Crystal & Case & Theory & Result \\
\hline
AlH(CH₃)₂···CH₃CH₂OH precursor complex on the gas-phase protolysis pathway to Al(CH₃CH₂O)(CH₃)₂ + H₂ & singlet spin state & ωB97X-D3(BJ) & scissile Al–H bond distance 1.61 Å; Al-H Mayer bond order (bond broken by the reaction) 0.94; scissile H–O bond distance 0.97 Å; H-O Mayer bond order (bond broken by the reaction) 0.94; Al-O internuclear distance for the bond formed in going from reactants to products 2.00 Å; Mayer bond order of the Al–O bond formed in the reaction 0.42 \\
transition state for the gas-phase ligand-exchange reaction GeH₄ + Al(C₂H₅)₃ → GeH₃CH₂CH₃ + AlH(C₂H₅)₂ & singlet PES & ωB97X-D3(BJ) & interatomic distance R(Al-H) of the incipient bond 1.66 Å; Mayer bond order of the forming Al-H bond 0.53 \\
the gas-phase insertion AlH(CH3)2 + GeH2 → Al(GeH3)(CH3)2 & - & ωB97X-D3(BJ) & Al–H distance in the product (broken bond) 3.36 Å; Al–H Mayer bond order in the product (broken bond) 0.00; new Al–Ge bond length in the product 2.47 Å; Al-Ge Mayer BO (bond formed, product) 0.91; new Ge–H bond length in the product 1.55 Å; Ge-H Mayer BO (bond formed, product) 0.95 \\